formula; symmetry; system; functional; remark; result
wurtzite gallium mononitride; -; complex of a P atom occupying a N lattice site and interstitial Be, charge +1, spin 1/2, about Cs symmetry, nucleus: Ga with 4 N at 1.93 to 1.94 Å, 4.57 Å from the atom with the most spin; r2SCAN on HSE06 geometries; "this charge is never the stable one; the isotropic part lacks core polarization; in a test radical the isotropic part was over 25% off the all-electron value"; "isotropic ⁶⁹Ga hyperfine coupling a 64.6 MHz; axial ⁶⁹Ga hyperfine coupling b (A∥ = a + 2b) 2.46 MHz"
reaction RuCp2* → Ru(Cp)* + (Cp)* on Ru(10-15) precovered with 11.8 H per nm²; -; surface cell area 1.69 nm²; RPBE//rev-vdW-DF2; "an adsorbate's ring lies on the surface, and has nearly left its metal; the reactant is unbound in this method, so this means little"; activation barrier from the adsorbed reactant 0.06 eV
low-density a-InGaZnO₄ (ρ = 5.24 g/cm³); -; "O atom (neighbours Ga at 1.81 Å (which has 4 O), In at 2.06 Å (5 O), In at 2.11 Å (6 O); 2.13 Å from the defect) at an O vacancy (charge +2; the missing O was bonded to 1 In, 1 Ga and 1 Zn; nearest metals Ga at 2.4 Å, In at 2.5 Å, Zn at 2.6 Å, Ga at 2.8 Å and Zn at 3.3 Å), 1 eV broadening applied, energy calibrant: measured ZnO peak"; r2SCAN with a full core hole; "not checked against measurements; a learned potential made the glass"; "peak cross-section of the O K-edge absorption (1st of 3 peaks) 1.03 Mb; peak cross-section of the O K-edge absorption (2nd of 3 peaks) 0.96 Mb; peak cross-section of the O K-edge absorption (3rd of 3 peaks) 0.54 Mb"
α-quartz silicon(IV) oxide; -; complex of a B atom occupying a Si lattice site and interstitial Cu, total magnetization (μB): 0 for q = 0, 1 for q = -1; HISS; one charge is never the lowest (negative U); "mass-weighted displacement ΔQ between the charge states (0/-1) 5.17 amu^½ Å; largest displacement of an atom between the charge states (0/-1) 0.52 Å"
amorphous Ga-Zn oxide (Ga:Zn = 5:1); -; "H atom (of a hydroxyl; nearest O at 0.969 and 2.42 Å; its O has Ga at 1.90 Å (which has 4 O), Ga at 1.90 Å (4 O)) at interstitial H (charge +1; as a hydroxyl; nearest metals Ga at 2.5 Å, Ga at 2.5 Å, Ga at 2.8 Å, Zn at 3.1 Å and Zn at 3.3 Å)"; DFT (r2SCAN); "such values missed their lab check, which had only other elements; a learned potential made the glass"; "quadrupole coupling C_Q of ²H 0.284 MHz; field-gradient asymmetry η 0.09"
O vacancy with added NH near the interface of amorphous SiO₂ on amorphous InGaZnO₄; -; distance from interface 1 into the amorphous InGaZnO₄: 3.3 Å; DFT (r2SCAN); "one site in one model; shallow levels aren't counted; the passivant doesn't stay bonded at the defect; includes a wider rearrangement of the stack; a more oxidized form may be more stable; its depth differs with its charge"; stable charge with the Fermi level at the VBM of amorphous InGaZnO4 6 e
ordered Hf₀.₅Zr₀.₅O₂; #7; complex of a Mg atom occupying a Hf lattice site and a N atom occupying an O lattice site, polar orthorhombic phase, Hf and Zr in alternate (001) planes, charge +3, at a 3-fold site of O, C1 symmetry, local vibrational mode: the highest of 3; DFT (r2SCAN); its lab check passed, but had no case like this; "harmonic wavenumber 1302 cm-1; harmonic wavenumber (¹⁵N in place of ¹⁴N at the defect's N) 1278 cm-1"
rearranged form of bare monoclinic HfO2(001), then modified (O replaced by S: 8.5 per nm²); -; recoil ejection of Hf from the surface, kick along the outward normal to the Hf atom, which has 2 Hf-O and 4 Hf-S bonds to the surface and lies 1.38 Å below the highest atom, 1.06 nm² cell at 0 K, one trajectory after a recoil of 14.1 eV; r2SCAN molecular dynamics; may be off, as the trajectory didn't conserve energy well; "gain in potential energy (at 123.25 fs) 7.94 eV; gain in potential energy (at 153.25 fs) 9.68 eV; gain in potential energy (at 204.25 fs) 10.20 eV; gain in potential energy (at 303.25 fs) 10.24 eV"
Al(CH3CH(CH2)CH3)(Me-amd) adsorbed on Al-terminated NiAl(100); -; Me-amd: N,N'-dimethylacetamidinate; rev-vdW-DF2; -; "work function change on adsorption (one adsorbate per 1.49 nm²) -0.41 eV; highest harmonic wavenumber of the adsorbate 2999 cm-1"
the aqueous cleavage of the Ge-O bond of Ge(GeH3)2(OH)-OGeH3 (a cluster model of germanium's native oxide) by water; -; 3 further explicit waters, in pure water, direct path with no adduct; r2SCAN-D4/SMD//B3LYP-D4; "this method missed its lab check; the change with temperature is unreliable"; "log10 of the Eyring rate per bond in s⁻¹ (80 °C, in pure water) -0.5; log10 of the Eyring rate per bond in s⁻¹ (160 °C, in pure water) 0.2"
hexagonal Ti₂AlC; #194; He diffusing interstitially, at the energy maximum along the (001) in-plane migration path, 1 Ti and 2 Al around He; DFT (r2SCAN); -; "Bader charge of He -0.19 e; Bader volume of He 5.1 Å³"
H_i defect in amorphous In-Al-Zn oxide, cation ratio In:Al:Zn = 3:1:2; -; +1 charge state, Al–OH–In hydroxyl, d(Al–O) = 1.80 Å, d(In–O) = 2.22 Å, d(H···O) = 2.63 Å to the next O; DFT (r2SCAN); "a learned potential made the glass; this method's wavenumbers just missed their lab check"; "harmonic O-H stretch wavenumber 3780 cm-1; O-H bond length 0.963 Å; Bader charge of H 0.59 e"
theta-Al2O3; C2/m; N on O's site next to interstitial H, charge +1, spin 1/2, on the O site with 3 Al at a mean 1.79 Å, about C1 symmetry, nucleus: Al with 3 O at 1.75 to 1.79 Å and 1 N at 1.83 Å, 1.83 Å from the atom with the most spin; hybrid DFT (HSE06); "this charge is never the stable one; the isotropic part lacks core polarization"; "principal ²⁷Al hyperfine value (smallest in size) -32.1 MHz; principal ²⁷Al hyperfine value (middle in size) -33.0 MHz; principal ²⁷Al hyperfine value (largest in size) -34.9 MHz"
trigonal Ni₂Al₃; #164; Si atom occupying a Ni lattice site; PBEsol on r2SCAN geometries; not checked against measurements; solution energy (against bulk Si and bulk Ni) 1.63 eV
(CH3)2NNH2 adsorbed on Ir(111) precovered with 7.8 Cl per nm²; -; 1.03 nm² cell; rev-vdW-DF2; "this method missed its lab check on clean surfaces; the search may have missed a lower arrangement of the layer"; "adsorption energy (negative if bound) -1.36 eV; change in adsorption energy from the clean surface (positive if weaker) 0.49 eV"
inward diffusion of B at the Ni-terminated δ-Ni₂Si(100) surface; -; b<a<c, 1.9 B/nm², from the preferred site on the surface down to the preferred site no deeper than 2.15 Å; rev-vdW-DF2 + harmonic transition-state theory; not checked against measurements; "log10 of the rate constant in s⁻¹ (200 °C) 5.3; log10 of the rate constant in s⁻¹ (300 °C) 6.6; log10 of the rate constant in s⁻¹ (400 °C) 7.5"
gaseous PGMEA; -; name: 1-methoxy-2-propyl acetate; CCSD(T)//ωB97X-D3(BJ); -; vertical ionization energy 10.11 eV
conversion of surface-bound cyclo[CCH(O)CH₂CH₂CHCHCH₂CH₂] to cyclo[CCH(O)CH₂CH₂CCHCH₂CH₂] by O adatoms, with OH* as co-product, on Rh(100); -; -; r2SCAN+rVV10//rev-vdW-DF2; not checked against measurements; reaction energy (each species adsorbed separately) -0.33 eV
4H-carborundum; #186; complex of a S atom occupying a C lattice site and interstitial F, ground-state configuration in each charge state; hybrid DFT (HSE06); not checked against measurements; "transition level above the valence band top at a hydrostatic volume change of -1.5% (0/-1) 3.090 eV; transition level above the valence band top at a hydrostatic volume change of +1.5% (0/-1) 3.057 eV; transition level above the valence band top at +2% biaxial strain in the (001) plane (0/-1) 2.919 eV; transition level above the valence band top at -1% strain under uniaxial stress along [100] in the most favourable orientation (0/-1) 3.003 eV; transition level above the valence band top at +1% strain under uniaxial stress along [100] in the most favourable orientation (0/-1) 3.016 eV"
a single Mg adatom on bare InP(110); -; unreacted with the surface; DFT-PBEsol; "the same calculation in r2SCAN+rVV10 missed its lab check; the intact adatom is only metastable"; binding energy against the free atom (positive if bound) 1.68 eV
clean AlAs(001)-c(4×4)β; -; reaction Ga(C2H5)3(g) → Ga(C2H5)2* + C2H5* (dissociative adsorption) at the two atoms of one dimer (bare As and bare As), the dimer is the middle one of its block, 1.28 nm² cell; r2SCAN+rVV10; this method missed its lab check on barriers; "activation barrier (from the adsorbed state) 1.25 eV; transition-state energy (relative to the separated reactants) 0.43 eV; overall barrier (largest rise from any state to a later one) 1.25 eV"
cubic yttrium sesquioxide; -; complex of a F atom occupying an O lattice site and a Hf atom occupying an Y lattice site, charge -1, spin 1/2, on the Y site with 6 O at a mean 2.28 Å, about C1 symmetry, nucleus: Hf with 5 O at 2.05 to 2.43 Å, part of the defect, 3.96 Å from the atom with the most spin; r2SCAN on HSE06 geometries; "hardly checked against measurements for such a metal; the isotropic part lacks core polarization"; "isotropic ¹⁷⁷Hf hyperfine coupling a 0.69 MHz; axial ¹⁷⁷Hf hyperfine coupling b (A∥ = a + 2b) 0.20 MHz"
aqueous cleavage of the Ge-Ge bond of Ge(OH)2-Ge on an edge of a ten-atom cage cut from germanium and capped with H, as on a (100) face (a cluster model of germanium) by F⁻; -; extra explicit waters: 3, etchant: 1 M, mechanism: associative; ωB97M-V/C-PCM//B3LYP-D4; this method missed its lab check; "Gibbs energy of the reactant complex relative to the separated reactants (25 °C) 25.8 kJ/mol; Gibbs energy of the first transition state relative to the separated reactants (Ge-F forms, 25 °C) 63.6 kJ/mol; Gibbs energy of the first intermediate relative to the separated reactants (adduct, 25 °C) 34.9 kJ/mol; Gibbs energy of the second transition state relative to the separated reactants (Ge-Ge breaks, 25 °C) 74.8 kJ/mol; Gibbs energy of the second intermediate relative to the separated reactants (with the bond broken and a new group on the center, 25 °C) 66.4 kJ/mol; Gibbs energy of the third transition state relative to the separated reactants (H transfer, 25 °C) 105.1 kJ/mol"
oxygen vacancy in amorphous indium–zinc oxide (In:Zn atomic ratio 1:3); -; 153-atom model no. 2, EF = E_CBM, chemical potential from ½O₂; HSE06 (relaxed in HSE06); "a learned potential made the glass; not checked against measurements; corrected for the glass's own relaxation"; formation energy at the most stable site (charge +2) 1.61 eV